{"formula": "monoclinic HfO₂(-111) hydroxylated to 2.3 bridged and 2.3 terminal OH groups/nm²", "case": "C atom (bonded to 4 C) of intact adsorbed dicobalt hexacarbonyl tert-butylacetylene, surface coverage 0.76 nm⁻²", "xc": "HSE06 ΔSCF on r²SCAN+rVV10 geometries", "remark": "its lab check passed, but had no case like this; less sure, as electrons probably drifted into a level that the hole pulls down", "binding energy E_b of the carbon 1s level with respect to the vacuum level of the surface without adsorbates (calibrated to one measured line) [eV]": 291.11}